[r2SCAN meta-GGA] a-InGaZnO4 (low density, 4.75 g/cc), O atom (bonded to 2 In and 1 Zn at 1.89 to 2.09 Å), no defects, quench #3 (remark: such values missed their lab check; a learned potential made the glass): ¹⁷O C_Q = 5.25 MHz, EFG tensor asymmetry = 0.51